DFT results

NiMn₃Zr₂(011̄5) surface (R3̄m, No. 166) by DFT (r2SCAN) → surface energy 2.0 J/m²
D019 ZrNi3 (P63/mmc), interstitial He by DFT (r2SCAN) → binding energy of one added He atom -4.06 eV, volume that one added He atom takes up 7.5 Å³, change of the cell's net moment with one He atom added 0.00 μB
LiH₅C₃O₄(001) surface (P2₁/c, No. 14) by r²SCAN+rVV10 → surface energy 0.1 J/m²
La₂C₃N₆(110) surface (C2/c, No. 15) by DFT (r2SCAN) → surface energy 0.6 J/m²
ScBi₁₅O₂₄ (P1, No. 1) by r²SCANh → energy of formation -1.4 eV per atom
larsenite (ZnPbSiO₄) by DFT (r2SCAN) → net moment 0.0 μB per atom
Mo₁₇CuN₃₆ (R3m, No. 160) by DFT (r2SCAN) (remark: the magnetic order is undecided) → net moment 0.0 μB per atom
TlBSe₃ (Cc, No. 9) by r²SCAN+rVV10 → energy of formation -0.3 eV per atom
BiAu₃N₂₀O₅₆(011) surface (P1̄, No. 2) by r²SCAN+rVV10 (remark: perhaps lowered by a distortion) → surface energy 0.3 J/m²
Fe₂GeO₅ (P1̄, No. 2) by r²SCANh → volume 11 Å³ per atom
Ti6GaGe (P-6m2), (30-31) surface by DFT (r2SCAN) → surface energy 2.0 J/m²
Ni₈Si (I4/mmm, No. 139) by DFT (r2SCAN) → energy of the cheapest swap of two unlike atoms 0.11 eV
GaS₂H (Pna2₁, No. 33) by r²SCAN+rVV10 → net moment 0.0 μB per atom
Y3CoO6 (R-3) by r²SCAN+rVV10 → mean electron mass 6.78 electron masses
InV₅C₂ (Immm, No. 71) by DFT (r2SCAN) → density 6.80 g/cm³, energy above competing phases 113 meV/atom, cohesive energy 5.46 eV/atom, states at Fermi level 0.51 per eV per atom
Sc₃SiSe₂ (Immm, No. 71) by DFT (r2SCAN) → energy of formation -1.5 eV per atom